Simulation summary

At the ωB97M-V//ωB97X-D3(BJ) level, the gas-phase dissociative ionization e⁻ + InCl(OH)2 → InCl(OH)⁺ + OH + 2 e⁻ (remark: not checked against measurements) shows a thermochemical reaction threshold ΔE(0 K) of 11.41 eV.